Computed values

r²SCAN run on Cd3S2Te (Imm2) finished: volume per atom = 28.3 Å³ per atom
HSE run on MgPtZr₂ (P4mm, no. 99), (110) face, 4.7 Å film finished: N(E) within ~0.2 eV of E_F = 0.773 states/eV per atom
GGA-PBEsol run on Cu₄InLa (F4̄3m, no. 216), V_Cu×, 24-atom cell, from the pure elements finished: defect formation energy = 0.98 eV
r2SCAN+D3(BJ)+SOC run on MgB7 (Imma), Ba substituting for Mg (12-fold site), 1 in 4 finished: substitution energy = 7.99 eV